Calculated properties

Formula & Space group & Case & Theory & Remark & Result \\
\hline
β-nickel monoaluminide & - & W$_\text{Al}$ & r²SCAN & not checked against measurements & isotropic principal value of the elastic dipole (positive if it expands the crystal) 5.5 eV \\
cubic BAs & F-43m & Fe on B's site, charge +1, no free-carrier scattering, 1e20 defects/cm³, 300 K, relaxation-time approximation & PBEsol (partly with r2SCAN force constants) + T-matrix and Boltzmann transport & the same calculation in r2SCAN missed its lab check on dopants that give free carriers; from a small supercell, whose images affect the defect strongly & phonon frequency (below which 50% of the heat is carried) 3.6 THz; phonon mean free path (below which 50% of the heat is carried) 220 nm \\